DFT results

- tetragonal ZrNbN [#129]: r²SCAN magnetization M 0.0 μ_B/atom
- orthorhombic K2NiF5 [#62]: r2SCAN+U heat of formation -2.6 eV/atom
- CsAgSiTe3 [P2221]: r²SCAN magnetization M 0.0 μ_B/atom
- Mg2TaN3 [Cmc21]: r²SCAN crystallographic density D_x 5.70 g/cm³, energy relative to the most stable decomposition products 53 meV atom⁻¹, cohesive energy 5.56 eV/atom
- YCoN [P42/mmc]: r²SCAN volume 14 Å³ per atom
- cubic YPd3O4 [#223], (221) facet: PBEsol E_surf 1.2 J/m^2
- orthorhombic In2GeO2N2 [#74]: r2SCAN+rVV10 heat of formation -0.8 eV/atom
- monoclinic MgBe4Te5 [#4]: HSEsol theoretical band gap 3.0 eV